{"compound": "trigonal HfPtSe₂Te₂", "space_group": "P3m1, no. 156", "system": "constrained to the TiPtSe₂Te₂ lattice", "method": "LDA", "DOS within ~0.2 eV of EF [states/eV per atom]": 0.219}
{"compound": "tetragonal YScGe", "space_group": "I4/mmm, no. 139", "method": "BEEF-vdW", "DOS within ~0.2 eV of EF [states/eV per atom]": 1.265}
{"compound": "tetragonal HfPdHg₂", "space_group": "P4/mmm, no. 123", "method": "PBEsol", "DOS within ~0.2 eV of EF [states/eV per atom]": 0.816}
{"compound": "monoclinic FeBSi", "space_group": "C2/m, no. 12", "method": "r2SCAN", "DOS within ~0.2 eV of EF [states/eV per atom]": 0.171, "degree of spin polarisation around EF [%]": -40.60, "largest local magnetic moment (spin contribution) [μ_B]": 0.779}
{"compound": "tetragonal Ta₂MnIn", "space_group": "P4/mmm, no. 123", "system": "constrained to the Hf₂MnIn lattice", "method": "PBEsol", "DOS within ~0.2 eV of EF [states/eV per atom]": 1.119, "⟨vF⟩ [10⁵ m/s]": 2.655, "elastic stiffness coefficient c11 [GPa]": 170.9, "elastic stiffness coefficient c12 [GPa]": 23.12, "elastic stiffness coefficient c13 [GPa]": 120.0, "elastic stiffness coefficient c33 [GPa]": 99.68}
{"compound": "Ge2W", "space_group": "I4/mmm", "method": "HSE03", "DOS within ~0.2 eV of EF [states/eV per atom]": 0.143}
{"compound": "tetragonal Zn₂InBi₂", "space_group": "I4/mmm, no. 139", "system": "constrained to the Zn₂InSb₂ lattice", "method": "r2SCAN-L", "DOS within ~0.2 eV of EF [states/eV per atom]": 0.363}
{"compound": "tetragonal Ti₃Fe₄Sn", "space_group": "P4/mmm, no. 123", "system": "constrained to the Ti₃Fe₄Ga lattice", "method": "HSE06", "DOS within ~0.2 eV of EF [states/eV per atom]": 0.070}
{"compound": "L12 TiPd₃", "system": "-1.2% uniaxial strain parallel to [111]", "method": "rSCAN", "DOS within ~0.2 eV of EF [states/eV per atom]": 0.507, "⟨vF⟩ [10⁵ m/s]": 2.294, "ΔE vs. the undeformed cell [meV atom⁻¹]": 2.179, "longitudinal stress in uniaxial tension (+) or compression (−) [GPa]": -3.725}
{"compound": "cubic Au₃Si", "space_group": "Pm-3m, no. 221", "method": "r2SCAN", "DOS within ~0.2 eV of EF [states/eV per atom]": 0.340, "⟨vF⟩ [10⁵ m/s]": 8.807, "elastic stiffness coefficient c11 [GPa]": 145.2, "elastic stiffness coefficient c12 [GPa]": 125.3, "elastic stiffness coefficient c44 [GPa]": -0.91}
{"compound": "KHg4Bi3", "space_group": "P4/mmm", "system": "-4.5% biaxial strain in the (001) plane", "method": "PBEsol", "remark": "doubtful", "DOS within ~0.2 eV of EF [states/eV per atom]": 0.526}
{"compound": "orthorhombic CaPdSn₂", "space_group": "Cmcm, no. 63", "system": "at 2 GPa", "method": "r2SCAN", "DOS within ~0.2 eV of EF [states/eV per atom]": 0.316}